Simulation summary

Q: What does transition-state theory on r2SCAN+rVV10 (no better than guessing on published processes) give for the initial uptake of Hf(NO3)4 with no inhibitor on pristine TiN(100) against an amorphous SiO₂ surface carrying 4.1 OH groups per nm² (precursor pressure of 10 Pa) (remark: this method missed its lab check on sticking probabilities; first steps on ideal surfaces, not a film's selectivity; one patch of a glass that a learned potential made; the slab has a lower form; this approach missed its lab check on selectivity; uptake on TiN(100) may be too high)?
A: The log₁₀(r(TiN(100))/r(SiO₂)), T = 250 °C is 2.6 and the log₁₀(r(TiN(100))/r(SiO₂)), T = 350 °C is 3.2.